Calculated properties

| Compound | Space group | System | Functional | Formation energy [eV] |
|---|---|---|---|---|
| CaAg2Bi2 | Cmcm | neutral Bi vacancy, Bi-rich | r²SCAN+rVV10 | 0.6 |
| cubic Ga3RuSc | Pm-3m | neutral Ga vacancy, gallium chemical potential at its upper limit | DFT (r2SCAN) | 1.5 |
| orthorhombic NbCuCs2S4 | Fddd | neutral S vacancy, sulfur chemical potential at its upper limit | DFT (r2SCAN) | 3.7 |
| rhombohedral Na2GeTeO6 | R3 | neutral O vacancy, oxygen chemical potential at its upper limit | hybrid DFT (HSE06) | 2.7 |
| tetragonal CuKTe2 | P4/nmm | neutral Cu vacancy, copper chemical potential at its upper limit | r²SCAN+rVV10 | 0.7 |
| monoclinic Al2SrO4 | - | neutral Al vacancy, aluminum chemical potential at its upper limit | DFT (r2SCAN) | 12.4 |
| tetragonal Ir3Y5 | P4/ncc | neutral Ir vacancy, iridium chemical potential at its upper limit | DFT (r2SCAN) | 2.3 |
| trigonal SnCsSbTe3 | P3m1 | neutral Te vacancy, tellurium chemical potential at its upper limit | r²SCAN+rVV10 | 1.9 |
| orthorhombic TiCd2O4 | Pbam | neutral Cd vacancy, cadmium chemical potential at its upper limit | DFT (r2SCAN) | 4.6 |
| monoclinic Cr2ScLiO8 | C2/m | neutral O vacancy, oxygen chemical potential at its upper limit | r²SCAN+U | 2.9 |
| Cu3AsSe4 | Pmn21 | neutral Cu vacancy, Cu-rich | DFT (r2SCAN) | 0.3 |
| hexagonal Fe3MnZr2 | P6_3/mmc | neutral Mn vacancy, manganese chemical potential at its upper limit | DFT (r2SCAN) | 2.5 |